Simulation summary

rhodium metal (Rh), (11-20)-cut slab, with a thickness of about 8 Å by RPBE+SOC -> DOS near EF (about ±0.2 eV) 1.634 states/eV per atom
ordered Sn0.5Si0.5O2(010) slab [No. 65], thickness t = 12.9 Å by PBEsol -> calculated minimum vertical band gap 1.638 eV
ordered Hf0.25Zr0.75O2 [No. 115], tantalum dopant on a zirconium site (Ta_Zr) (site 2 of 2), 8.33% Ta-doped by PBE -> unit cell dimension a 3.613 angstrom, c 10.51 angstrom, average bond length at the dopant site (4 nearest neighbors) 1.993 angstrom, per-atom volume change ΔV/V0 -0.264 %
zinc-blende Sn0.5Ge0.5(110) slab, H-terminated 8.6 Å slab by PET-OMat-S (machine-learned potential) -> surface energy γ relative to the bulk crystal and gas-phase H2 0.340 J m⁻²